[PBE] cubic calcium zirconium trioxide [Pm-3m, cubic], at 4.5 GPa: calculated minimum direct energy gap = 3.658 eV
[GFN1-xTB (tight binding)] GeSi2N4 [Imma, orthorhombic]: V/N = 9.4 Å³ per atom
[vdW-DF-C09] Cd5Ga3 [Pmmm, orthorhombic], +2% biaxial strain in the (010) plane (remark: doubtful): DOS near EF (about ±0.2 eV) = 0.335 states/eV per atom
[AM05] LiPtF6 [R-3], -1% uniaxial strain along [0001]: DOS near EF (about ±0.2 eV) = 0.925 states/eV per atom